DFT results

Compound; Space group; Functional; Result
Al2Cu2SSe3; C2; r²SCAN; mean energy of the filled sulfur 3p states measured from the valence band edge -4.51 eV
AuCLa4; C2/c; r²SCAN; "average La Bader charge 0.97 e; average Au Bader charge -1.89 e; average C Bader charge -1.97 e"